Simulation summary

RPBE//rev-vdW-DF2 predicts that the reaction Ti(CH3)2Cp2* → Ti(CH3)Cp2* + CH3* on Si-terminated C54-TiSi2(111) precovered with 3.9 N(CH3)2 per nm² (surface cell area 1.82 nm²) (remark: the search may have missed a lower arrangement of the layer; the reactant is unbound in this method, so this means little) has a barrier height from the adsorbed reactant to the transition state of 1.44 eV.
r2SCAN+rVV10//rev-vdW-DF2 gives the reaction cyclo[CH2CH2CH2CHCH]* → cyclo[CH2CH2CHCHCH]* + H* on Al/Cu-terminated η2-CuAl(001) (axes b < c < a) (remark: the same calculation in rev-vdW-DF2 missed its lab check) a barrier height from the adsorbed reactant to the transition state of 1.09 eV and an apparent activation energy relative to the gas-phase reactant of -0.19 eV.
optB88-vdW//rev-vdW-DF2 predicts that the reaction Al(N(CH3)2)(Me-amd)* → Al(N(CH3)2)* + Me-amd* on Al/Cu-terminated θ-CuAl2(101) (Me-amd: N,N'-dimethylacetamidinate) (remark: the same calculation in rev-vdW-DF2 missed its lab check; the saddle has no imaginary mode on a rigid slab) has a barrier height from the adsorbed reactant to the transition state of 1.03 eV.
r2SCAN+rVV10//rev-vdW-DF2 gives the reaction Ru(C6H6)(chd)* → Ru(cyclo[CCHCHCHCHCH])(chd)* + H* on Al-terminated RuAl(100) precovered with 1.9 CH3CH(CH2)CH3 per nm² (1.61 nm² cell, chd: 1,3-cyclohexadiene) (remark: the same calculation in rev-vdW-DF2 missed its lab check on clean surfaces' barriers; the barrier may be too low, as DFT didn't follow the whole path) a barrier height from the adsorbed reactant to the transition state of 0.56 eV.
rev-vdW-DF2 gives the reaction Rh(EtCp)(cod)* → Rh(cod)* + (EtCp)* on Rh(211) precovered with 7.9 O per nm² (1.78 nm² cell, cod: 1,5-cyclooctadiene) (remark: this method missed its lab check on clean surfaces' barriers) a barrier height from the adsorbed reactant to the transition state of 1.06 eV.
optB88-vdW//rev-vdW-DF2 gives Hf(NH₃)I₄* → Hf(NH₂)(HI)I₃* on Hf/N-terminated HfN(100) (remark: the same calculation in rev-vdW-DF2 missed its lab check) a barrier height from the adsorbed reactant to the transition state of 1.57 eV.
rev-vdW-DF2 predicts that the reaction W(CH3)6* → W(CH2)(CH3)5* + H* on Si-terminated tetragonal WSi2(112) precovered with 4.8 I per nm² (1.24 nm² cell) (remark: this method missed its lab check on clean surfaces' barriers; the surface itself rearranges; the layer rearranges into a higher form than its reference, and a lower one may exist; a lower path, on which other bonds change too, may exist; only an estimate, as no saddle converged) has a barrier height from the adsorbed reactant to the transition state of 2.56 eV and an apparent activation energy relative to the gas-phase reactant of 2.19 eV.
rev-vdW-DF2 gives Ta(CH₃O)₄(NH₂)* → Ta(CH₃OH)(CH₃O)₃(NH)* on the N-terminated ε-TaN(101̄1) surface (remark: this method missed its lab check; a bond is so stretched that an adsorbate may be little more than its pieces) a barrier height from the adsorbed reactant to the transition state of 1.29 eV.
RPBE//rev-vdW-DF2 predicts that SiH₂I₂* → SiHI₂* + H* on Cl-precovered Ni/Si-terminated NiSi(111) (6.9 Cl/nm²) (surface cell area 1.16 nm²) (remark: it may split as it lands; the reactant is unbound in this method, so this means little) has a barrier height from the adsorbed reactant to the transition state of 1.69 eV.
optB88-vdW//rev-vdW-DF2 gives CH₃CH₂OH* → CH₂CH₂OH* + H* on Ru(0001) precovered with 5.9 CH₃/nm² (surface cell area 1.02 nm²) (remark: the same calculation in rev-vdW-DF2 missed its lab check on clean surfaces' barriers) a barrier height from the adsorbed reactant to the transition state of 0.86 eV, a transition-state energy relative to the separately adsorbed products of 1.02 eV and an apparent activation energy relative to the gas-phase reactant of 0.17 eV.
rev-vdW-DF2 predicts that the reaction SiH2Cl2* → SiH2Cl* + Cl* on Si-terminated NbSi2(10-12) precovered with 7.8 CH3O per nm² (1.53 nm² cell) (remark: this method missed its lab check on clean surfaces' barriers; the surface itself rearranges; an adsorbed state may be short-lived; it may split as it lands; the layer rearranges into a higher form than its reference, and a lower one may exist; only an estimate, as no saddle converged; further bonds break past the saddle) has a barrier height from the adsorbed reactant to the transition state of 1.50 eV.
rev-vdW-DF2 gives the reaction Mo((CH3)3CN)2(N(CH3)2)2* → Mo((CH3)3CN)2(CH3NCH2)(N(CH3)2)* + H* on Si-terminated tetragonal MoSi2(112) precovered with 19.4 Mo per nm² (surface cell area 1.65 nm²) (remark: this method missed its lab check on clean surfaces' barriers; an adsorbed state may be short-lived; only an estimate, as no saddle converged) a barrier height from the adsorbed reactant to the transition state of 0.29 eV.
r2SCAN+rVV10//rev-vdW-DF2 gives SiHCl₃* → SiHCl₂* + Cl* on CoSi(100) (Co/Si-terminated) with 2.6 nm⁻² of preadsorbed acetylacetonate (1.56 nm² cell, acac: acetylacetonate) (remark: the same calculation in rev-vdW-DF2 missed its lab check on clean surfaces' barriers; a lower path may have been missed; DFT didn't follow the whole path; the slab's lower magnetic state isn't used) a barrier height from the adsorbed reactant to the transition state of 1.26 eV, a transition-state energy relative to the separately adsorbed products of 2.04 eV and an apparent activation energy relative to the gas-phase reactant of 0.71 eV.
RPBE//rev-vdW-DF2 gives CH₃CH₂OH* dissociation to CH₃CH₂O* + H* on O/Mo(110) with 10.7 O atoms/nm² (surface cell area 1.12 nm²) (remark: the layer has a lower arrangement that the search missed) a barrier height from the adsorbed reactant to the transition state of 0.83 eV and a transition-state destabilization relative to the clean surface, both energies referenced to the gas (positive = less stable) of 0.46 eV.
r2SCAN+rVV10//rev-vdW-DF2 predicts that the reaction Ni(CH2CHCH2)(Cp)* → Ni(cyclo[CCHCHCHCH])(CH2CHCH2)* + H* on Si-terminated NiSi2(111) precovered with 5.2 CH3 per nm² (surface cell area 1.15 nm²) (remark: the same calculation in rev-vdW-DF2 missed its lab check on clean surfaces' barriers; only an estimate, as no saddle converged) has a barrier height from the adsorbed reactant to the transition state of 0.91 eV, an apparent activation energy relative to the gas-phase reactant of -0.01 eV and a transition-state destabilization relative to the clean surface, both energies referenced to the gas (positive = less stable) of 0.83 eV.
rev-vdW-DF2 predicts that the reaction Ti(CH3)2(Cp)* → Ti(CH3)2* + (Cp)* on Si-terminated TiSi(210) (axes b < c < a) (remark: this method missed its lab check; DFT didn't follow the whole path) has a barrier height from the adsorbed reactant to the transition state of 1.29 eV.
RPBE//rev-vdW-DF2 gives Ir(CH₂CHCH₂)₃* → Ir(CH₂CHCH₂)₂* + CH₂CHCH₂* on Ir(211) with 2.2 CH₂CHCH₂/nm² preadsorbed (surface cell area 1.82 nm²) (remark: the reactant is unbound in this method, so this means little; the top lies below the separated reactants or products) a barrier height from the adsorbed reactant to the transition state of -0.03 eV.
optB88-vdW//rev-vdW-DF2 gives the reaction AlH2(Me-amd)* → AlH(Me-amd)* + H* on Co(0001) (Me-amd: N,N'-dimethylacetamidinate) (remark: the same calculation in rev-vdW-DF2 missed its lab check; the barrier may be too low, as DFT didn't follow the whole path) a barrier height from the adsorbed reactant to the transition state of 0.18 eV and an apparent activation energy relative to the gas-phase reactant of -2.10 eV.
r2SCAN+rVV10//rev-vdW-DF2 gives the dissociation of AlI₃* into AlI₂* and I* on the Al-terminated Al₃Ta(110) surface precovered with 17.2 Al atoms/nm² (surface cell area 1.4 nm²) (remark: the same calculation in rev-vdW-DF2 missed its lab check on clean surfaces' barriers) a barrier height from the adsorbed reactant to the transition state of 0.01 eV, an apparent activation energy relative to the gas-phase reactant of -1.41 eV and a transition-state destabilization relative to the clean surface, both energies referenced to the gas (positive = less stable) of 0.98 eV.
r2SCAN+rVV10//rev-vdW-DF2 predicts that the surface reaction Al(CH₂CHCH₂)(C₂H₅)_ads → Al(CH₂CHCH₂)_ads + C₂H₅_ads on Ni₂Al₃(101̄1), Al termination (remark: the same calculation in rev-vdW-DF2 missed its lab check; the saddle has no imaginary mode on a rigid slab; the barrier may be too low, as DFT didn't follow the whole path) has a barrier height from the adsorbed reactant to the transition state of 0.99 eV.
r2SCAN+rVV10//rev-vdW-DF2 predicts that the surface reaction HN(CH₃)₂* → N(CH₃)₂* + H* on aluminum-terminated D023-ZrAl₃(110) (remark: the same calculation in rev-vdW-DF2 missed its lab check) has a barrier height from the adsorbed reactant to the transition state of 1.19 eV and an apparent activation energy relative to the gas-phase reactant of -0.16 eV.
RPBE//rev-vdW-DF2 gives the splitting of adsorbed SiBr₃ into adsorbed SiBr₂ and one bromine adatom on the silicon-terminated (210) face of HfSi (axis lengths b < c < a) a barrier height from the adsorbed reactant to the transition state of 0.05 eV.
rev-vdW-DF2 predicts that the reaction cyclo[C(CH3)(NCH3)N(CH3)Si]* → SiN(C(CH3)(NCH3))(CH3)* on Ni(111) (remark: this method missed its lab check; a bond is so stretched that an adsorbate may be little more than its pieces; the saddle has no imaginary mode on a rigid slab) has a barrier height from the adsorbed reactant to the transition state of 0.00 eV.
RPBE//rev-vdW-DF2 gives the reaction Si2Cl6* → SiCl2SiCl3* + Cl* on Si-terminated CoSi2(111) precovered with 5.4 Co per nm² (1.12 nm² cell) (remark: the saddle is mainly another motion than the bond's breaking; the reactant is unbound in this method, so this means little) a barrier height from the adsorbed reactant to the transition state of 0.24 eV.
rev-vdW-DF2 predicts that the decomposition of TaI* to Ta* and I* on the (101̄2) surface of TaSi₂, Si-terminated and precovered with 15.7 Si per nm² (surface cell area 1.53 nm²) (remark: this method missed its lab check on clean surfaces' barriers; the surface itself rearranges; the layer rearranges into a lower form than its reference; counts from the reactant's rearranged layer; the top may be too high, as its layer is in a higher form than the reactant's; the layer is metastable) has a barrier height from the adsorbed reactant to the transition state of 0.96 eV.
optB88-vdW//rev-vdW-DF2 predicts that the reaction SiCl4* → SiCl3* + Cl* on Si-terminated IrSi(011) (axes b < a < c) precovered with 3.8 PF3 per nm² (surface cell area 1.57 nm²) (remark: the same calculation in rev-vdW-DF2 missed its lab check on clean surfaces' barriers) has a barrier height from the adsorbed reactant to the transition state of 1.47 eV, an apparent activation energy relative to the gas-phase reactant of 0.87 eV and a transition-state destabilization relative to the clean surface, both energies referenced to the gas (positive = less stable) of 0.54 eV.
optB88-vdW//rev-vdW-DF2 gives the reaction TiCpCl3* → TiCpCl2* + Cl* on Al-terminated γ-TiAl(110) precovered with 7.3 CH3 per nm² (surface cell area 1.37 nm²) (remark: the same calculation in rev-vdW-DF2 missed its lab check on clean surfaces' barriers; the surface itself rearranges; the layer rearranges into a lower form than its reference; counts from the reactant's rearranged layer) a barrier height from the adsorbed reactant to the transition state of 1.18 eV.
rev-vdW-DF2 predicts that the reaction Al(C₂H₅)₃* → Al(C₂H₅)₂* + C₂H₅* on the Al/Sc termination of Al₃Sc(111) precovered by Cp at 2.5 per nm² (surface cell area 2.03 nm²) (remark: this method missed its lab check on clean surfaces' barriers; the surface itself rearranges) has a barrier height from the adsorbed reactant to the transition state of 0.28 eV.
optB88-vdW//rev-vdW-DF2 predicts that BHF₂* dissociation to BHF* + F* at the (111) surface of platinum (remark: the same calculation in rev-vdW-DF2 missed its lab check; only an estimate, as no saddle converged; further bonds break past the saddle; the top lies below the separated reactants or products) has a barrier height from the adsorbed reactant to the transition state of 0.77 eV and an apparent activation energy relative to the gas-phase reactant of 0.63 eV.
optB88-vdW//rev-vdW-DF2 predicts that the reaction SiH3CH3* → SiH2CH3* + H* on Ru/Si-terminated CsCl-type RuSi(110) precovered with 13.4 O per nm² (0.97 nm² cell) (remark: the same calculation in rev-vdW-DF2 missed its lab check on clean surfaces' barriers; the surface itself rearranges; the layer rearranges into a lower form than its reference; it may split as it lands; the layer has a lower arrangement that the search missed; counts from the reactant's rearranged layer; the top may be too high, as its layer is in a higher form than the reactant's; may include a further rebuilding of the surface; the barrier may be too low, as DFT didn't follow the whole path) has a barrier height from the adsorbed reactant to the transition state of 1.40 eV.
optB88-vdW//rev-vdW-DF2 predicts that dissociation of adsorbed Si₂H₆ into 2 adsorbed SiH₃ on the Si-terminated Mo₃Si(110) surface precovered with 8.9 Si per nm² (surface cell area 1.35 nm²) (remark: the same calculation in rev-vdW-DF2 missed its lab check on clean surfaces' barriers) has a barrier height from the adsorbed reactant to the transition state of 0.90 eV, a transition-state energy relative to the separately adsorbed products of 1.96 eV and an apparent activation energy relative to the gas-phase reactant of 0.34 eV.